DFT results

InGaZnO4 in a low-density amorphous state at 4.75 g/cm³, O atom (bonded to 1 In, 1 Ga and 1 Zn; 3.23 Å from the defect) at interstitial H (charge -1; as H on metal; nearest metals In at 1.8 Å, Ga at 3.0 Å, Ga at 3.0 Å, In at 3.0 Å and Zn at 3.1 Å)
functional: LAK on r2SCAN geometries
remark: such values missed their lab check; a learned potential made the glass; usually not the lowest form at this charge
¹⁷O C_Q: 4.97 MHz